* amorphous Zn74Ga26 oxide: r2SCAN+rVV10 (remark: a learned potential made the glass) constant-volume specific heat (harmonic approximation, 500 K) 0.570 J g⁻¹ K⁻¹, constant-volume specific heat (harmonic approximation, 600 K) 0.587 J g⁻¹ K⁻¹
* amorphous 53.8In2O3–27.7SnO2–18.5WO3 (mol%): r2SCAN+rVV10 (remark: a learned potential made the glass) constant-volume specific heat (harmonic approximation, 500 K) 0.409 J g⁻¹ K⁻¹, constant-volume specific heat (harmonic approximation, 600 K) 0.422 J g⁻¹ K⁻¹
* amorphous In68Sn23Si9 oxide: r2SCAN+rVV10 (remark: a learned potential made the glass) constant-volume specific heat (harmonic approximation, 100 K) 0.165 J g⁻¹ K⁻¹, constant-volume specific heat (harmonic approximation, 150 K) 0.242 J g⁻¹ K⁻¹, constant-volume specific heat (harmonic approximation, 200 K) 0.300 J g⁻¹ K⁻¹, constant-volume specific heat (harmonic approximation, 250 K) 0.344 J g⁻¹ K⁻¹, constant-volume specific heat (harmonic approximation, 300 K) 0.376 J g⁻¹ K⁻¹, constant-volume specific heat (harmonic approximation, 400 K) 0.417 J g⁻¹ K⁻¹
* amorphous Fe56Ni20Nb16Co8: r²SCAN (remark: a learned potential made the glass; some cells are partly ordered) constant-volume specific heat (harmonic approximation, 100 K) 0.229 J g⁻¹ K⁻¹, constant-volume specific heat (harmonic approximation, 150 K) 0.302 J g⁻¹ K⁻¹, constant-volume specific heat (harmonic approximation, 200 K) 0.339 J g⁻¹ K⁻¹, constant-volume specific heat (harmonic approximation, 250 K) 0.358 J g⁻¹ K⁻¹, constant-volume specific heat (harmonic approximation, 300 K) 0.370 J g⁻¹ K⁻¹, constant-volume specific heat (harmonic approximation, 400 K) 0.382 J g⁻¹ K⁻¹
* amorphous 58.6Ta2O5–13.8Al2O3–27.6ZrO2 (mol%): r2SCAN+rVV10 (remark: a learned potential made the glass) constant-volume specific heat (harmonic approximation, 100 K) 0.136 J g⁻¹ K⁻¹, constant-volume specific heat (harmonic approximation, 150 K) 0.204 J g⁻¹ K⁻¹, constant-volume specific heat (harmonic approximation, 200 K) 0.258 J g⁻¹ K⁻¹, constant-volume specific heat (harmonic approximation, 250 K) 0.300 J g⁻¹ K⁻¹, constant-volume specific heat (harmonic approximation, 300 K) 0.332 J g⁻¹ K⁻¹, constant-volume specific heat (harmonic approximation, 400 K) 0.374 J g⁻¹ K⁻¹
* a-Al0.53Mg0.47O1.102N0.109: r2SCAN+rVV10 (remark: a learned potential made the glass) constant-volume specific heat (harmonic approximation, 100 K) 0.258 J g⁻¹ K⁻¹, constant-volume specific heat (harmonic approximation, 150 K) 0.447 J g⁻¹ K⁻¹, constant-volume specific heat (harmonic approximation, 200 K) 0.608 J g⁻¹ K⁻¹, constant-volume specific heat (harmonic approximation, 250 K) 0.736 J g⁻¹ K⁻¹, constant-volume specific heat (harmonic approximation, 300 K) 0.835 J g⁻¹ K⁻¹, constant-volume specific heat (harmonic approximation, 400 K) 0.968 J g⁻¹ K⁻¹
* a-Si44H30C19O7 (2.209 g/cc): r2SCAN+rVV10 (remark: a learned potential made the glass) constant-volume specific heat (harmonic approximation, 100 K) 0.252 J g⁻¹ K⁻¹, constant-volume specific heat (harmonic approximation, 150 K) 0.428 J g⁻¹ K⁻¹, constant-volume specific heat (harmonic approximation, 200 K) 0.589 J g⁻¹ K⁻¹, constant-volume specific heat (harmonic approximation, 250 K) 0.728 J g⁻¹ K⁻¹, constant-volume specific heat (harmonic approximation, 300 K) 0.844 J g⁻¹ K⁻¹, constant-volume specific heat (harmonic approximation, 400 K) 1.02 J g⁻¹ K⁻¹
* amorphous 91.9ZrO2–4.9Ta2O5–3.2La2O3 (mol%): r2SCAN+rVV10 (remark: a learned potential made the glass) constant-volume specific heat (harmonic approximation, 500 K) 0.501 J g⁻¹ K⁻¹, constant-volume specific heat (harmonic approximation, 600 K) 0.517 J g⁻¹ K⁻¹
* amorphous 31.6La2O3–57.9HfO2–10.5ZrO2 (mol%): r2SCAN+rVV10 (remark: a learned potential made the glass) constant-volume specific heat (harmonic approximation, 500 K) 0.349 J g⁻¹ K⁻¹, constant-volume specific heat (harmonic approximation, 600 K) 0.359 J g⁻¹ K⁻¹
* a-Hf0.57La0.43O0.911N0.583: r2SCAN+rVV10 (remark: a learned potential made the glass) constant-volume specific heat (harmonic approximation, 100 K) 0.131 J g⁻¹ K⁻¹, constant-volume specific heat (harmonic approximation, 150 K) 0.183 J g⁻¹ K⁻¹, constant-volume specific heat (harmonic approximation, 200 K) 0.222 J g⁻¹ K⁻¹, constant-volume specific heat (harmonic approximation, 250 K) 0.250 J g⁻¹ K⁻¹, constant-volume specific heat (harmonic approximation, 300 K) 0.270 J g⁻¹ K⁻¹, constant-volume specific heat (harmonic approximation, 400 K) 0.295 J g⁻¹ K⁻¹
* amorphous Al60Zr26Mg14 oxide: r2SCAN+rVV10 (remark: a learned potential made the glass) constant-volume specific heat (harmonic approximation, 100 K) 0.204 J g⁻¹ K⁻¹, constant-volume specific heat (harmonic approximation, 150 K) 0.348 J g⁻¹ K⁻¹, constant-volume specific heat (harmonic approximation, 200 K) 0.471 J g⁻¹ K⁻¹, constant-volume specific heat (harmonic approximation, 250 K) 0.568 J g⁻¹ K⁻¹, constant-volume specific heat (harmonic approximation, 300 K) 0.643 J g⁻¹ K⁻¹, constant-volume specific heat (harmonic approximation, 400 K) 0.742 J g⁻¹ K⁻¹
* a-Ge49Te28Se23: r2SCAN+rVV10 (remark: a learned potential made the glass) constant-volume specific heat (harmonic approximation, 500 K) 0.275 J g⁻¹ K⁻¹, constant-volume specific heat (harmonic approximation, 600 K) 0.276 J g⁻¹ K⁻¹
* a-Ge48Se38Te14: r2SCAN+rVV10 (remark: a learned potential made the glass) constant-volume specific heat (harmonic approximation, 500 K) 0.297 J g⁻¹ K⁻¹, constant-volume specific heat (harmonic approximation, 600 K) 0.298 J g⁻¹ K⁻¹
* amorphous Co45B22Fe18Sc15: r²SCAN (remark: a learned potential made the glass) constant-volume specific heat (harmonic approximation, 100 K) 0.242 J g⁻¹ K⁻¹, constant-volume specific heat (harmonic approximation, 150 K) 0.343 J g⁻¹ K⁻¹, constant-volume specific heat (harmonic approximation, 200 K) 0.404 J g⁻¹ K⁻¹, constant-volume specific heat (harmonic approximation, 250 K) 0.442 J g⁻¹ K⁻¹, constant-volume specific heat (harmonic approximation, 300 K) 0.468 J g⁻¹ K⁻¹, constant-volume specific heat (harmonic approximation, 400 K) 0.498 J g⁻¹ K⁻¹
* amorphous Sn51Ga39Zn10 oxide: r2SCAN+rVV10 (remark: a learned potential made the glass) constant-volume specific heat (harmonic approximation, 500 K) 0.493 J g⁻¹ K⁻¹, constant-volume specific heat (harmonic approximation, 600 K) 0.510 J g⁻¹ K⁻¹
* amorphous Co72Ta16B12: r²SCAN (remark: a learned potential made the glass) constant-volume specific heat (harmonic approximation, 500 K) 0.328 J g⁻¹ K⁻¹, constant-volume specific heat (harmonic approximation, 600 K) 0.332 J g⁻¹ K⁻¹
* amorphous In55Zn26W19 oxide: r2SCAN+rVV10 (remark: a learned potential made the glass) constant-volume specific heat (harmonic approximation, 100 K) 0.173 J g⁻¹ K⁻¹, constant-volume specific heat (harmonic approximation, 150 K) 0.243 J g⁻¹ K⁻¹, constant-volume specific heat (harmonic approximation, 200 K) 0.296 J g⁻¹ K⁻¹, constant-volume specific heat (harmonic approximation, 250 K) 0.335 J g⁻¹ K⁻¹, constant-volume specific heat (harmonic approximation, 300 K) 0.364 J g⁻¹ K⁻¹, constant-volume specific heat (harmonic approximation, 400 K) 0.400 J g⁻¹ K⁻¹
* a-Hf0.51Al0.49O1.411N0.23: r2SCAN+rVV10 (remark: a learned potential made the glass) constant-volume specific heat (harmonic approximation, 100 K) 0.128 J g⁻¹ K⁻¹, constant-volume specific heat (harmonic approximation, 150 K) 0.203 J g⁻¹ K⁻¹, constant-volume specific heat (harmonic approximation, 200 K) 0.267 J g⁻¹ K⁻¹, constant-volume specific heat (harmonic approximation, 250 K) 0.318 J g⁻¹ K⁻¹, constant-volume specific heat (harmonic approximation, 300 K) 0.356 J g⁻¹ K⁻¹, constant-volume specific heat (harmonic approximation, 400 K) 0.408 J g⁻¹ K⁻¹
* amorphous 61.3Ta2O5–31.9HfO2–6.7La2O3 (mol%): r2SCAN+rVV10 (remark: a learned potential made the glass) constant-volume specific heat (harmonic approximation, 100 K) 0.129 J g⁻¹ K⁻¹, constant-volume specific heat (harmonic approximation, 150 K) 0.186 J g⁻¹ K⁻¹, constant-volume specific heat (harmonic approximation, 200 K) 0.230 J g⁻¹ K⁻¹, constant-volume specific heat (harmonic approximation, 250 K) 0.264 J g⁻¹ K⁻¹, constant-volume specific heat (harmonic approximation, 300 K) 0.289 J g⁻¹ K⁻¹, constant-volume specific heat (harmonic approximation, 400 K) 0.322 J g⁻¹ K⁻¹
* amorphous 88.3TiO2–11.7Al2O3 (mol%): r2SCAN+rVV10 (remark: a learned potential made the glass) constant-volume specific heat (harmonic approximation, 100 K) 0.235 J g⁻¹ K⁻¹, constant-volume specific heat (harmonic approximation, 150 K) 0.392 J g⁻¹ K⁻¹, constant-volume specific heat (harmonic approximation, 200 K) 0.520 J g⁻¹ K⁻¹, constant-volume specific heat (harmonic approximation, 250 K) 0.619 J g⁻¹ K⁻¹, constant-volume specific heat (harmonic approximation, 300 K) 0.694 J g⁻¹ K⁻¹, constant-volume specific heat (harmonic approximation, 400 K) 0.792 J g⁻¹ K⁻¹
* a-Al0.4Si0.3Y0.3O1.37N0.187: r2SCAN+rVV10 (remark: a learned potential made the glass) constant-volume specific heat (harmonic approximation, 100 K) 0.215 J g⁻¹ K⁻¹, constant-volume specific heat (harmonic approximation, 150 K) 0.343 J g⁻¹ K⁻¹, constant-volume specific heat (harmonic approximation, 200 K) 0.449 J g⁻¹ K⁻¹, constant-volume specific heat (harmonic approximation, 250 K) 0.535 J g⁻¹ K⁻¹, constant-volume specific heat (harmonic approximation, 300 K) 0.603 J g⁻¹ K⁻¹, constant-volume specific heat (harmonic approximation, 400 K) 0.699 J g⁻¹ K⁻¹
* a-Si56N44 (2.608 g/cc): r2SCAN+rVV10 (remark: a learned potential made the glass) constant-volume specific heat (harmonic approximation, 100 K) 0.197 J g⁻¹ K⁻¹, constant-volume specific heat (harmonic approximation, 150 K) 0.358 J g⁻¹ K⁻¹, constant-volume specific heat (harmonic approximation, 200 K) 0.499 J g⁻¹ K⁻¹, constant-volume specific heat (harmonic approximation, 250 K) 0.616 J g⁻¹ K⁻¹, constant-volume specific heat (harmonic approximation, 300 K) 0.711 J g⁻¹ K⁻¹, constant-volume specific heat (harmonic approximation, 400 K) 0.845 J g⁻¹ K⁻¹
* a-Sb22Te59Se19: r2SCAN+rVV10 (remark: a learned potential made the glass) constant-volume specific heat (harmonic approximation, 500 K) 0.211 J g⁻¹ K⁻¹, constant-volume specific heat (harmonic approximation, 600 K) 0.212 J g⁻¹ K⁻¹
* amorphous Al61Mg17B14Si8 oxide: r2SCAN+rVV10 (remark: a learned potential made the glass) constant-volume specific heat (harmonic approximation, 500 K) 1.05 J g⁻¹ K⁻¹, constant-volume specific heat (harmonic approximation, 600 K) 1.11 J g⁻¹ K⁻¹
* Fe63Co19B18 amorphous alloy: r²SCAN (remark: a learned potential made the glass) constant-volume specific heat (harmonic approximation, 100 K) 0.232 J g⁻¹ K⁻¹, constant-volume specific heat (harmonic approximation, 150 K) 0.331 J g⁻¹ K⁻¹, constant-volume specific heat (harmonic approximation, 200 K) 0.390 J g⁻¹ K⁻¹, constant-volume specific heat (harmonic approximation, 250 K) 0.426 J g⁻¹ K⁻¹, constant-volume specific heat (harmonic approximation, 300 K) 0.450 J g⁻¹ K⁻¹, constant-volume specific heat (harmonic approximation, 400 K) 0.476 J g⁻¹ K⁻¹
* a-C54Si28N18 (2.683 g/cc): r2SCAN+rVV10 (remark: a learned potential made the glass; the alloy has partly unmixed) constant-volume specific heat (harmonic approximation, 100 K) 0.147 J g⁻¹ K⁻¹, constant-volume specific heat (harmonic approximation, 150 K) 0.304 J g⁻¹ K⁻¹, constant-volume specific heat (harmonic approximation, 200 K) 0.463 J g⁻¹ K⁻¹, constant-volume specific heat (harmonic approximation, 250 K) 0.608 J g⁻¹ K⁻¹, constant-volume specific heat (harmonic approximation, 300 K) 0.734 J g⁻¹ K⁻¹, constant-volume specific heat (harmonic approximation, 400 K) 0.931 J g⁻¹ K⁻¹
* a-Co41B24P20Fe15: r²SCAN (remark: a learned potential made the glass) constant-volume specific heat (harmonic approximation, 100 K) 0.218 J g⁻¹ K⁻¹, constant-volume specific heat (harmonic approximation, 150 K) 0.333 J g⁻¹ K⁻¹, constant-volume specific heat (harmonic approximation, 200 K) 0.410 J g⁻¹ K⁻¹, constant-volume specific heat (harmonic approximation, 250 K) 0.461 J g⁻¹ K⁻¹, constant-volume specific heat (harmonic approximation, 300 K) 0.495 J g⁻¹ K⁻¹, constant-volume specific heat (harmonic approximation, 400 K) 0.537 J g⁻¹ K⁻¹
* a-Si72C28 (2.301 g/cc): r2SCAN+rVV10 (remark: a learned potential made the glass) constant-volume specific heat (harmonic approximation, 100 K) 0.244 J g⁻¹ K⁻¹, constant-volume specific heat (harmonic approximation, 150 K) 0.424 J g⁻¹ K⁻¹, constant-volume specific heat (harmonic approximation, 200 K) 0.567 J g⁻¹ K⁻¹, constant-volume specific heat (harmonic approximation, 250 K) 0.675 J g⁻¹ K⁻¹, constant-volume specific heat (harmonic approximation, 300 K) 0.755 J g⁻¹ K⁻¹, constant-volume specific heat (harmonic approximation, 400 K) 0.860 J g⁻¹ K⁻¹
* amorphous 57.1HfO2–23.8Nb2O5–12.2La2O3–6.8SiO2 (mol%): r2SCAN+rVV10 (remark: a learned potential made the glass) constant-volume specific heat (harmonic approximation, 100 K) 0.151 J g⁻¹ K⁻¹, constant-volume specific heat (harmonic approximation, 150 K) 0.222 J g⁻¹ K⁻¹, constant-volume specific heat (harmonic approximation, 200 K) 0.276 J g⁻¹ K⁻¹, constant-volume specific heat (harmonic approximation, 250 K) 0.317 J g⁻¹ K⁻¹, constant-volume specific heat (harmonic approximation, 300 K) 0.347 J g⁻¹ K⁻¹, constant-volume specific heat (harmonic approximation, 400 K) 0.386 J g⁻¹ K⁻¹
* amorphous Sb30Ge17Te34Se19: r2SCAN+rVV10 (remark: a learned potential made the glass) constant-volume specific heat (harmonic approximation, 100 K) 0.186 J g⁻¹ K⁻¹, constant-volume specific heat (harmonic approximation, 150 K) 0.209 J g⁻¹ K⁻¹, constant-volume specific heat (harmonic approximation, 200 K) 0.218 J g⁻¹ K⁻¹, constant-volume specific heat (harmonic approximation, 250 K) 0.223 J g⁻¹ K⁻¹, constant-volume specific heat (harmonic approximation, 300 K) 0.226 J g⁻¹ K⁻¹, constant-volume specific heat (harmonic approximation, 400 K) 0.229 J g⁻¹ K⁻¹
* amorphous Ge13Ga7Te80: r2SCAN+rVV10 (remark: a learned potential made the glass) constant-volume specific heat (harmonic approximation, 500 K) 0.212 J g⁻¹ K⁻¹, constant-volume specific heat (harmonic approximation, 600 K) 0.213 J g⁻¹ K⁻¹
* a-La0.39Hf0.33Zr0.28O0.847N0.639: r2SCAN+rVV10 (remark: a learned potential made the glass) constant-volume specific heat (harmonic approximation, 100 K) 0.142 J g⁻¹ K⁻¹, constant-volume specific heat (harmonic approximation, 150 K) 0.204 J g⁻¹ K⁻¹, constant-volume specific heat (harmonic approximation, 200 K) 0.250 J g⁻¹ K⁻¹, constant-volume specific heat (harmonic approximation, 250 K) 0.283 J g⁻¹ K⁻¹, constant-volume specific heat (harmonic approximation, 300 K) 0.306 J g⁻¹ K⁻¹, constant-volume specific heat (harmonic approximation, 400 K) 0.335 J g⁻¹ K⁻¹